PtSe2, atomically thin sheet by PW91 (remark: doubtful: it includes the strain energy of another functional's geometry) -> heat of formation -0.39 eV atom⁻¹
Cu2InSb (space group Pmn21, No. 31) by SevenNet-0 (machine-learned potential) -> heat of formation 0.05 eV atom⁻¹
Fe2Pd (space group I4/mmm, No. 139) by MACE-MPA-0 (machine-learned potential) -> heat of formation 0.01 eV atom⁻¹
TiPtSe2Te2 (space group P3m1), 1 + 1 superlattice by GGA-PBE (remark: doubtful: it includes the strain energy of another functional's geometry) -> heat of formation -0.58 eV atom⁻¹
NTaW (space group R-3m, No. 166), (4,4) superlattice by LDA -> heat of formation -0.68 eV atom⁻¹
Co2NiPtSi4 (space group Pmm2, No. 25), (1,1) superlattice by PET-OMat-S (machine-learned potential) -> heat of formation -0.46 eV atom⁻¹
NiCu (space group P-3m1) by GGA-PBEsol (remark: doubtful: it includes the strain energy of another functional's geometry) -> heat of formation 0.05 eV atom⁻¹
O6Pb2RuZr (space group R3m, No. 160) by GGA-PBEsol (remark: doubtful: it includes the strain energy of another functional's geometry) -> heat of formation -1.78 eV atom⁻¹
Bi2Cu2InPd2Sn (space group P3m1, No. 156), (1,1) superlattice by WC (remark: doubtful: it includes the strain energy of another functional's geometry) -> heat of formation -0.19 eV atom⁻¹
HfV4Zr (space group F-43m, No. 216), (1,1) superlattice by GGA-PBEsol -> heat of formation 0.03 eV atom⁻¹
CNNbTa (space group P3m1, No. 156) by r²SCAN -> heat of formation -0.86 eV atom⁻¹
S2Sn, atomically thin sheet by r²SCAN+D3(BJ) -> heat of formation -0.53 eV atom⁻¹